Computed values

Task: estimate the hybrid DFT (HSE06) result for near-interfacial V_O defect with one S atom added, a-Al2O3 on a-InGaZnO4 (distance from interface 1 into the amorphous Al2O3: 5.1 Å) (remark: one site in one model; one charge is only metastable; includes a wider rearrangement of the stack; this method missed its lab check).
Answer: Fermi level above the amorphous InGaZnO4 VBM at which charge states +4 and +3 have equal formation energy 2.75 eV

Task: estimate the DFT (PBEsol) result for La,Ga-codoped polar orthorhombic (Pca2_1) ZrO2 with La on 3.12% and Ga on 3.12% of the cation sites and compensating vacancies on 1.56% of the O sites (fully relaxed Zr30LaGaO63 supercell, one special quasi-random structure) (remark: not checked against measurements).
Answer: unit-cell edge length a 5.259 Å, b-axis lattice parameter 5.044 Å and unit-cell edge c 5.092 Å

Task: estimate the r2SCAN+rVV10 result for the band of the N-H stretch of weakly hydrogen-bonded NH bonded to two Si (one mode per cell) at the reacting site before the step N-H* + Hf(NMe2)4 → N-Hf(NMe2)3* + HNMe2 on β-Si3N4(0001) with 6.0 NH2/nm² and 6.0 NH/nm² (A_cell = 1.5 nm²) (remark: such values missed their lab check in r2SCAN+rVV10).
Answer: band position (harmonic approximation) 3394 cm^-1 and harmonic band position after H → D exchange 2479 cm^-1

Q: What does PBEsol ΔSCF on r2SCAN+rVV10 geometries give for a surface Si atom (bonded to 3 Si, and to O of the adsorbate; 0.4 Å below the adsorbate-free surface's top heavy atom) beside intact adsorbed Cr(CO)6 on bare Si(100), with buckled dimers (p(2×2)) (coverage 0.85 per nm²) (remark: its lab check passed, but had no case like this; less sure, as electrons probably drifted into a level that the hole pulls down)?
A: The Si 2p3/2 binding energy (referenced to the vacuum level of the adsorbate-free surface, calibrated to one measured line) is 105.32 eV and the Si 2p3/2 BE shift from the substrate signal is 0.98 eV.

Task: estimate the transition-state theory on r2SCAN+rVV10 result for the reaction Ti-O + H2O → Ti-OH + H-O of one molecule with one Ti-O bond in amorphous SrTiO3 (at one 1.87 Å bond picked as typical, with the attacked Ti bonded to 4 O, and the leaving O to 2 Ti and 2 Sr at angles of 89°, 91° and 136° to the bond) (remark: not checked against measurements; a learned potential made the glass; other bonds change too; may be several orders of magnitude too high; the search is unsure in glasses with a metal; includes the molecule's move from another atom, where it may react more easily; rough, as the saddle's unstable mode wasn't resolved; leaves out any barrier to the bond's final parting; a higher saddle may lie on the way; no tunnelling or back reaction).
Answer: common logarithm of the rate constant in s⁻¹ at T = 25 °C, given a molecule neighboring the bond 7.3

Q: What does B3LYP-D4/C-PCM give for the intermediate in the aqueous cleavage of the Zn-O bond of Zn(OH)(H2O)2-OIn(OH)2(H2O) (a cluster model of an oxide of In, Ga, Zn or Sn, such as IGZO or ITO) by HF with H3O⁺ (3 further explicit waters, etchant at 1 mol/L, its parts already together, a path on which the metal first binds the new group; at this point: with the bond whole and a new group other than water on the metal)?
A: The Zn–O distance to the leaving group is 1.979 Å, the new Zn–F bond length is 1.878 Å and the angle θ between the newly formed bond and the bond to the leaving group (LG) is 123 degrees.

Q: What does DFT (PBEsol) give for Ca-doped wurtzite ZnO with Ca on 25% of cation sites (fully relaxed Zn36Ca12O48 supercell, one special quasi-random structure) (remark: not checked against measurements)?
A: The thickness-extensional coupling factor squared, k_t² is 18.4 %.

Task: estimate the rev-vdW-DF2 result for CH3CH adsorbed on Ru/Si-terminated CsCl-type RuSi(110) (remark: this method missed its lab check).
Answer: ΔE_form (ref. CH4(g) and H2(g)) 1.83 eV

Q: What does HISS give for interstitial C in 4H-SiC (space group P63mc) (net spin 2 μB at charge 0 and 1 μB at charge -1, in a metastable form at charge 0) (remark: this method missed its lab check)?
A: The acceptor level (0/1-) above Ev is 2.87 eV and the acceptor level (0/1-) below Ec is 0.81 eV.

Task: estimate the transition-state theory on r2SCAN+rVV10 result for a single Au adatom at a close-packed step of Mo(110) (remark: this method missed its lab check on barriers; the slab's magnetism may be an artefact).
Answer: hop frequency per pathway for crossing the descending step at 25 °C 6.8e+06 s⁻¹, hop frequency per pathway for crossing the descending step at 100 °C 7.2e+07 s⁻¹, hop frequency per pathway for crossing the descending step at 250 °C 1.1e+09 s⁻¹ and hop frequency per pathway for crossing the descending step at 400 °C 4.8e+09 s⁻¹

Task: estimate the PBE0-D3(BJ)//ωB97X-D3(BJ) result for the gas-phase dissociation Sb(OH) → Sb + OH (remark: not checked against measurements).
Answer: bond dissociation energy D_0 3.00 eV

Q: What does optB88-vdW//rev-vdW-DF2 give for CNH/t-WSi2(112) (Si-terminated) (remark: the same calculation in rev-vdW-DF2 missed its lab check; the surface itself rearranges)?
A: The formation energy referenced to gas-phase CH4, NH3 and H2 is 1.88 eV.

Task: estimate the ωB97X-D3(BJ) result for the gas-phase ligand exchange WF6 + SiH3N(CH3)2 → W(N(CH3)2)F5 + SiH3F.
Answer: entropy of reaction at 298 K and 1 bar 7.2 J/(mol K) and zero-point energy correction to the reaction enthalpy -0.8 kJ/mol

Q: What does LAK + defect scattering theory give for interstitial Cl in Au (space group Fm-3m)?
A: The Δρ0/c in the dilute limit is 7.18 μΩ cm per at.%.

Task: estimate the DFT (r2SCAN) result for regular Si-O bonding site near the all-amorphous interface of La2O3 on SiO2 (2.7 Å into the amorphous SiO2 from interface 1, total charge 0, reaction: Si-O + H2O → Si-OH + H-O) (remark: one path at one site in one model; more than one step, with one saddle converged; not checked against measurements).
Answer: apparent reaction barrier measured from the isolated neutral site and gaseous H2O 0.74 eV

Task: estimate the ωB97M-V//ωB97X-D3(BJ) result for GeCl2(CO)⁺ → Cl⁺ + GeCl(CO) in the gas phase (remark: not checked against measurements).
Answer: E_diss at 0 K 7.28 eV

Q: What does a collision-limit estimate on PBE0-D3(BJ) give for the gas-phase reaction LaCp2Br → LaCp2 + Br (remark: not checked against measurements)?
A: The log₁₀ of the upper-bound high-pressure-limit rate coefficient in s⁻¹ at 200 °C is -35.0, the log₁₀ of the upper-bound high-pressure-limit rate coefficient in s⁻¹ at 300 °C is -26.2 and the log₁₀ of the upper-bound high-pressure-limit rate coefficient in s⁻¹ at 400 °C is -19.9.

Task: estimate the RPBE + transition-state theory with r2SCAN vibrations result for surface V_Si on ScSi(010) (CrB prototype, Sc/Si termination) (unreconstructed, termination with the lowest surface energy) (remark: the same calculation in r2SCAN missed its lab check on pure metals' adatoms; uses lower magnetic states in which it wasn't relaxed).
Answer: lg D_defect (D in cm²/s, 300 °C, along [001]) -21.8, log10 [δ_sD_s (cm³/s)] along [001], 100 °C, stoichiometric compound -63.4, log10 [δ_sD_s (cm³/s)] along [001], 300 °C, stoichiometric compound -43.8 and log10 [δ_sD_s (cm³/s)] along [001], 400 °C, stoichiometric compound -38.3

Task: estimate the rev-vdW-DF2 result for CH3N(C)CH2CN(CH2)CH3(a) → CH3N(C)CH2CN(CH)CH3(a) + H(a) on the Ni(111) facet.
Answer: C-H bond length in the transition state (breaking bond) 1.68 Å, ν_imag of the transition state (magnitude, slab frozen) 818 cm^-1, net Bader charge of the adsorbate at the transition state -0.74 e and change in forward activation energy on including zero-point energy -0.17 eV

Task: estimate the LC-ωPBE-D3(BJ)/SMD//B3LYP-D4 result for the solution-phase reaction HF + SiF(OH)(SiH3)2 → SiF2(OH)(SiH3) + SiH4 (solvent: water) (1 M undissociated species in pure water, implicit solvent only) (remark: checked against only a few measurements; the continuum hydrates HF too weakly).
Answer: Gibbs free energy change for the reaction at 25 °C -146.5 kJ/mol

Q: What does transition-state theory on rev-vdW-DF2//r2SCAN+rVV10 give for the reaction Hf(NMe2)4 → Hf(NMe2)3* + NMe2* (Hf(NMe2)4 = tetrakis(dimethylamido)hafnium) on amorphous HfO2 surface bearing 6.7 OH groups per nm² (1.19 nm² slab cell, gas phase at 10 Pa) (remark: this method missed its lab check on sticking probabilities; crowded by its periodic images; includes a rearrangement of the surface; one patch of a glass that a learned potential made; the product can fall back, so it assumes a further step that takes 1 s; with estimated vibrations)?
A: The lg(r_net / s⁻¹) per site, competing pathways excluded, T = 150 °C is -14.8, the lg(r_net / s⁻¹) per site, competing pathways excluded, T = 250 °C is -15.8, the lg(r_net / s⁻¹) per site, competing pathways excluded, T = 350 °C is -16.6 and the lg(r_net / s⁻¹) per site, competing pathways excluded, T = 450 °C is -17.2.

Q: What does HSE06 on r2SCAN geometries give for a Zn atom (bonded to 4 O; 3.26 Å from the defect) at interstitial H (charge -1; as a hydroxyl; nearest metals In at 2.6 Å, Zn at 2.6 Å, In at 2.6 Å, In at 2.6 Å and Zn at 2.7 Å) in non-crystalline In–Ga–Zn oxide with [In]:[Ga]:[Zn] = 2:1:1 (remark: such values missed their lab check; a learned potential made the glass; it may ionize in a larger cell; metals trap two of the electrons, and in HSE06 such forms are almost never as stable as charge +1)?
A: The ⁶⁷Zn quadrupole coupling constant (C_Q) is -23.8 MHz.

Task: estimate the DFT (PBEsol) result for C1 (CaF2-type) CoSi2 with Cu substituted on Co sites at the Σ11 (113)[1-10] symmetric tilt grain boundary (areal solute density 1/0.94 nm⁻²) (remark: not checked against measurements; the fracture surfaces are metastable).
Answer: Rice-Wang strengthening energy per solute atom (positive = strengthening, negative = embrittling), solute left at its as-cleaved site -0.58 eV

Q: What does ωB97M-V//ωB97X-D3(BJ) give for the gas-phase dissociative ionization e⁻ + Ni(OH)(Me-amd) → Ni(OH)⁺ + Me-amd + 2 e⁻ (Me-amd: N,N'-dimethylacetamidinato) (remark: not checked against measurements)?
A: The reaction threshold energy from thermochemistry at 0 K is 11.99 eV.

Task: estimate the DFT (LDA) result for polar orthorhombic (Pca21) ZrO2 with Ti on 12.5% of the cation sites ((001) film at +2% biaxial strain, one quasi-random Zr28Ti4O64 cell, single domain, axis 1 the long one and 3 along the polarization as counted from fluorite) (remark: not checked against measurements).
Answer: elastic modulus C44 75 GPa, elastic modulus C55 54 GPa and elastic modulus C66 96 GPa

Task: estimate the r2SCAN-D4//ωB97X-D3(BJ) result for gaseous SnMe3(CH2tBu) (name: trimethyl(neopentyl)tin) (remark: not checked against measurements).
Answer: IP_vert 8.63 eV and adiabatic ionization energy 7.82 eV

Q: What does HSE06 on r2SCAN geometries give for an O atom (bonded to 2 In and 1 Ga at 1.82 to 2.15 Å) in non-crystalline In–Ga–Zn oxide with [In]:[Ga]:[Zn] = 3:1:2 (quenched structure 3, no defects) (remark: such values missed their lab check; a learned potential made the glass)?
A: The ¹⁷O C_Q is 4.63 MHz.

Task: estimate the r2SCAN + spin-orbit coupling + Boltzmann transport with a constant mean free path result for LaTe3 (space group Cmcm, no. 63) (r2SCAN-relaxed structure, a < c < b) (remark: not checked against measurements; without dispersion, so weakly bound layers or chains may lie too far apart).
Answer: orbital contribution to the transverse MR ratio (3-axis avg., B·λ = 100 T·nm) 1.3 %, orbital contribution to the transverse MR ratio (3-axis avg., B·λ = 1000 T·nm) 77 %, orbital Δρ/ρ (B ∥ I, three-axis average, Bℓ = 100 T nm) 0.62 % and orbital Δρ/ρ (B ∥ I, three-axis average, Bℓ = 1000 T nm) 16 %

Q: What does r2SCAN+rVV10 give for the band of the bend of OH bonded to Hf (mixed with the Hf-O stretch of OH bonded to Hf; bend of OH bonded to Hf and Si; one mode per cell) at the reacting site after the step Hf-O-H* + SiCl4 → Hf-O-SiCl3* + HCl (earlier: HfCl4 binds at O-H and loses Cl as HCl, then H2O replaces the grafted group's Cl with OH, releasing HCl (three times)) on α-cristobalite SiO2(101) with 4.9 single silanols per nm² (1.6 nm² cell) (remark: such values missed their lab check in r2SCAN+rVV10; the product may have lower forms; less sure, as it couples to atoms that were held)?
A: The band position (harmonic approximation) is 511 cm^-1.

Task: estimate the RPBE//rev-vdW-DF2 result for WOCl4(a) → WOCl3(a) + Cl(a) on the W(110) facet (remark: it probably has a faster way to split; no saddle, as the path falls straight to the products; the top lies below the separated reactants or products).
Answer: forward barrier on the proposed reaction coordinate, measured from the adsorbed reactant -0.11 eV and apparent barrier along the proposed path, referenced to the gas-phase reactant -2.81 eV

Task: estimate the r2SCAN-D4/SMD//B3LYP-D4 with no outer waters result for the aqueous conversion of [Cu(NO3)2(H2O)2]⁻ (tetrahedral, singlet, ligand bound by 2 O) to [Cu(NO3)2(H2O)]⁻ (T-shaped, singlet, ligand bound by 2 O) (balanced by liquid water; ligand, in any protonation state: nitrate) (remark: not checked against measurements).
Answer: Gibbs energy change under standard-state conditions at 25 °C -3.8 kJ/mol

Q: What does RPBE ΔSCF on r2SCAN+rVV10 geometries give for an O atom (bonded to H and C, and to Cu of the surface) of intact adsorbed EtOH on bare Cu(100) (coverage 0.99 per nm²)?
A: The O 1s BE (vs. EF, one-point calibration to experiment) is 532.97 eV.